Computed values

- Al₂NAs (space group P3m1): r²SCAN+D3(BJ) density 4.130 g cm⁻³, mean nearest-neighbour distance 2.112 Å, cell parameter a 3.364 Å, c lattice constant 17.59 Å, average distance from the As site to the atoms in its nearest-neighbour shell 2.363 Å
- Pd3Sn (space group Pmmn): PBEsol density 11.60 g cm⁻³, mean nearest-neighbour distance 2.773 Å, cell parameter a 4.590 Å, b-axis length 5.715 Å, c lattice constant 4.779 Å, average Pd-site bond length (12 nearest neighbors) 2.812 Å
- rock-salt BaS, [110] axis strained uniaxially by +2%: PBEsol density 4.361 g cm⁻³, mean nearest-neighbour distance 3.169 Å, d_min(S–first shell) 3.169 Å, distance from S to its farthest first-shell neighbor 3.191 Å, average transverse strain -0.593 %; vs observed: unstrained BaS (Fm-3m): density = 4.25 g/cm³ (given as specific gravity)
- B₂NSb (space group P6̄m2): rev-vdW-DF2 density 4.243 g cm⁻³, mean nearest-neighbour distance 1.941 Å, cell parameter a 3.362 Å, average Sb-site bond length (3 nearest neighbors) 1.941 Å
- rhombohedral LaOF: PBEsol density 6.203 g cm⁻³, mean nearest-neighbour distance 2.439 Å, cell parameter a 4.011 Å, c lattice constant 20.05 Å, closest interatomic contact involving lanthanum 2.381 Å; vs observed: a = 4.051, c = 20.038 Å (γ); LaOF (CaF2 type, Fm-3m): density = 6 g/cm³ (X-ray density from lattice constants, X-ray diffraction)
- Ca₄BiNbS₈ (space group C2/m): PBE density 3.336 g cm⁻³, mean nearest-neighbour distance 2.574 Å, cell parameter a 15.16 Å, b-axis length 5.185 Å, c lattice constant 9.710 Å, β angle of the conventional unit cell 110.3 deg
- TiSeTe (space group Pm): PBE+D3(BJ) density 5.987 g cm⁻³, mean nearest-neighbour distance 2.607 Å, cell parameter a 6.200 Å, b-axis length 3.555 Å, c lattice constant 13.03 Å, β angle of the conventional unit cell 100.5 deg; vs observed: TiSeTe (CdI2 type, P-3m1): density = 5.79 g/cm³ (X-ray diffraction)
- NaIF2 (space group R-3m): PBEsol density 3.482 g cm⁻³, mean nearest-neighbour distance 2.116 Å, cell parameter a 6.037 Å, c lattice constant 8.519 Å, average Na-site bond length (2 nearest neighbors) 2.157 Å
- Ge3N4 (space group I-43d): PBEsol density 5.755 g cm⁻³, mean nearest-neighbour distance 1.849 Å, cell parameter a 6.812 Å, average Ge-site bond length (4 nearest neighbors) 1.849 Å; vs observed: Ge3N4 (phase not stated): density = 5.25 g/cm³ (300 K)
- Pb2SnTiO6 (space group Pmm2): PBEsol density 8.553 g cm⁻³, mean nearest-neighbour distance 2.046 Å, cell parameter a 3.995 Å, b-axis length 7.927 Å, c lattice constant 4.150 Å, average Sn-site bond length (6 nearest neighbors) 2.052 Å
- FeVO₄ (space group Cmmm): LDA density 5.320 g cm⁻³, mean nearest-neighbour distance 1.854 Å, cell parameter a 6.215 Å, b-axis length 6.249 Å, c lattice constant 2.745 Å, average Fe-site bond length (6 nearest neighbors) 1.850 Å; vs observed: FeVO4 (P-1): density = 3650 kg/m³, or 3.65 g/cm³
- PbSiI₆ (space group C2): PBE+D3(BJ) density 5.282 g cm⁻³, mean nearest-neighbour distance 2.754 Å, cell parameter a 7.412 Å, b-axis length 12.96 Å, c lattice constant 6.957 Å, β angle of the conventional unit cell 110.3 deg